Computed values

r2SCAN+rVV10 run on K2NaCoCl6 [R-3] finished: magnetic moment = 0.00 μB per atom